Computed values

At the r²SCAN on r²SCAN+rVV10 geometries level, a surface O atom (bonded to H and Si, and to W of the adsorbate; donating an H bond to O; 0.2 Å below the adsorbate-free surface's top heavy atom) beside intact adsorbed WCl5 on low-cristobalite SiO$_{2}$ (101) facet terminated by single silanols at 4.9/nm² (coverage 0.61 per nm²) shows a Bader atomic charge q(O) in the electronic ground state of -1.58 e and a Bader charge on core-ionised O, counting the hole's positive charge of -1.07 e.